First-principles data

Q: What does rev-vdW-DF2 give for Rh(hfac)(CO)2 adsorbed on Rh(111) precovered with 5.7 NH per nm² (1.57 nm² cell, hfac: hexafluoroacetylacetonate)?
A: The q_Bader(ads) is -0.71 e, the work-function difference between the surface with and without the adsorbate is 0.84 eV and the top harmonic vibrational frequency of the adsorbed species is 3108 cm^-1.

Task: estimate the DD-r²SCAN result for the B-Al pair (BC–AlSi) in 3C-SiC (#216) (in its lowest form at each charge) (remark: the pair may not be bound; not checked against measurements).
Answer: lowest eigenvalue of the elastic dipole tensor in charge state -2, with the Fermi level at the VBM (positive for lattice expansion) 13.0 eV, P2 (principal elastic dipole components ordered P1 ≤ P2 ≤ P3, positive = expansive), q = -2, EF = E_VBM 13.9 eV and largest elastic dipole eigenvalue at charge -2, Fermi energy at the valence-band maximum (positive if the lattice expands) 13.9 eV

Task: estimate the HSE06 ΔSCF on r²SCAN+rVV10 geometries result for an Al atom (in C2H5Al; bonded to C, and to 3 O of the surface) of the adsorbed product of the step O-H* + O-AlEt2* → (O)2AlEt* + C2H6 (earlier: AlEt3 monomer binds at O-H and loses Et as C2H6) on hydroxylated (0001) surface of α-Al2O3 with a bridging OH density of 15.3 nm⁻² (coverage 0.73 per nm²) (remark: its lab check passed, but had no case like this; the product may have lower forms).
Answer: EB(Al 2p3/2) − EB(substrate Al 2p3/2) -0.34 eV

Task: estimate the PBEsol ΔSCF on r²SCAN geometries result for the Zr-Sr pair (ZrHf–SrHf) in monoclinic HfO2 (#14) (charge -2, atom: Sr with 7 O at 2.27 to 2.46 Å, part of the defect) (remark: such values missed their lab check, which had only other elements).
Answer: Sr 3d core-level binding energy shift relative to substitutional Sr on the Hf site in charge state -2 0.03 eV

Q: What does DFT (PBEsol) give for the band of the Mo-O stretch of O bonded to Mo and Zr (the lower in wavenumber of 2 such; one mode per cell) at the reacting site after the step MoO2Cl2 → MoO2Cl* + Cl* on bare m-ZrO2(-111) (1.3 nm² cell) (remark: not checked against measurements; the product may have lower forms)?
A: The IR intensity per cell from the dynamic dipole normal to the surface is 19 km/mol.

Task: estimate the rev-vdW-DF2 result for the N2 adsorbate on the Si/Ti-terminated Ti5Si3(0001) facet (remark: the program warned about an electronic state).
Answer: ΔE_ZPE,ads 0.04 eV, q_Bader(ads) -1.85 e, ΔΦ_ads at an area of 1.44 nm² per adsorbate 0.14 eV and top harmonic vibrational frequency of the adsorbed species 1053 cm^-1

Q: What does r²SCAN+rVV10 give for the reaction La-O + CH3OH → La-OCH3 + H-O of one molecule with one La-O bond in a-LaAlO3 (at one 2.33 Å bond picked as typical, with the attacked La bonded to 7 O, and the leaving O to 1 Al and 2 La at angles of 98° and 131° to the bond, before the molecule comes) (remark: a learned potential made the glass)?
A: The attacked-La Bader charge is 2.15 e and the Bader charge q(O) of the leaving atom is -1.52 e.

Q: What does r²SCAN with half a core hole give for an O atom (neighbours Ga at 1.88 Å (which has 4 O), In at 2.08 Å (5 O), In at 2.18 Å (5 O)) in a-InGaO (In:Ga = 1:1) (defect-free, quenched sample 6, 1 eV broadening, energy scale calibrated to ZnO's measured peak) (remark: not checked against measurements; a learned potential made the glass)?
A: The peak absorption cross section at the oxygen K edge (1st peak out of 3) is 1.37 Mb, the O K-edge absorption cross section at the 2nd of 3 peaks is 0.75 Mb and the peak absorption cross section σ_peak at the oxygen K edge (3rd peak out of 3) is 0.96 Mb.

Q: What does r²SCAN+rVV10 give for the removal of one surface atom as Mo(g) on N adsorbed on clean Mo(211), coverage 2.1 nm⁻² (0.97 nm² cell) (remark: not checked against measurements; an upper bound; its electronic state is in doubt; r2SCAN+rVV10's magnetism here may be an artefact)?
A: The E_rem, lowest value among the sites found, any ligands sourced from the surface is 6.88 eV.

Task: estimate the LAK on r²SCAN geometries result for an O atom (bonded to 1 Ga and 3 Zn at 1.89 to 2.29 Å) in amorphous Ga-Zn oxide (Ga:Zn = 1:2) (defect-free, quenched sample 4) (remark: such values missed their lab check; a learned potential made the glass).
Answer: ¹⁷O NMR quadrupolar coupling parameter C_Q 2.83 MHz

Task: estimate the HISS result for B on Si's site next to Te on Si's site in diamond cubic Si (Fd-3m) (net spin 0 μB at charge +1 and 1 μB at charge 0) (remark: depends on the cell's size; such barriers missed their lab check, and real ones can be far lower).
Answer: Marcus barrier for electron capture in charge state +1 0.04 eV

Q: What does ωB97M-V/SMD//B3LYP-D4 give for the cleavage of the Si–N bond by aqueous HF2⁻ in the SiF3-N(CH3)SiH3 cluster model of SiCN (3 further explicit waters, etchant at 1 mol/L, associative path) (remark: this method missed its lab check)?
A: The relative free energy ΔG of the adduct INT3 at 25 °C with the separated reactants as reference is -60.0 kJ mol⁻¹, the ΔG(TS4) vs. separated reactants (Si-N breaks, H transfer, 25 °C) is -35.2 kJ mol⁻¹ and the Gibbs energy ΔG of the post-reactive complex relative to the reactants at infinite separation (25 °C) is -64.4 kJ mol⁻¹.

Task: estimate the rev-vdW-DF2 result for subsurface interstitial H under the Mo/Si-terminated tetragonal MoSi2(110) surface (1.9 H atoms/nm², most stable site 2.15 to 4.3 Å deep).
Answer: wavenumber ν̃ of the lowest of three localised hydrogen vibrations in a static lattice 876 cm^-1, H vibrational frequency (second highest of three modes, frozen lattice) 1138 cm^-1 and H vibrational frequency (highest of three modes, frozen lattice) 1323 cm^-1

Q: What does LAK ΔSCF on r²SCAN geometries give for an O atom (neighbours In at 2.08 Å (which has 5 O), In at 2.12 Å (5 O), In at 2.15 Å (6 O); 3.88 Å from the defect) at an O vacancy (charge 0; the missing O was bonded to 3 In; nearest metals In at 1.6 Å, In at 1.7 Å, In at 2.0 Å and In at 3.8 Å) in a-InZnO (In:Zn = 5:1) (remark: not checked against measurements; a learned potential made the glass)?
A: The O 1s chemical shift in binding energy, referenced to the average of all O sites in the defect-free film is -0.73 eV.

Task: estimate the hybrid DFT (HSE06) result for N on O's site near the interface of SiO2 on Si(001) (0.3 Å into the Si from interface 2, at a site bonded to 2 Si) (remark: one site in one model; includes a wider rearrangement of the stack; its depth differs with its charge; this method missed its lab check; includes rebonding).
Answer: E − Ev of Si for the vertical +1 → 0 transition 0.94 eV, structural relaxation energy after vertical charging, q = +1 to q = 0 0.84 eV and mass-weighted displacement ΔQ between charge states +1 and 0 12.7 amu^½ Å

Q: What does DFT (r2SCAN) give for the 18 In atoms in amorphous In-Ga-Zn oxide (In:Ga:Zn = 1:2:1) (defect-free, quenched sample 5) (remark: not checked against measurements; a learned potential made the glass)?
A: The mean In 1s core-level binding-energy shift in the initial-state approximation for the 10 sites bonded to 5 O, with respect to the mean of all In sites is 0.14 eV and the mean In 1s core-level binding-energy shift in the initial-state approximation for the 7 sites bonded to 6 O, with respect to the mean of all In sites is -0.19 eV.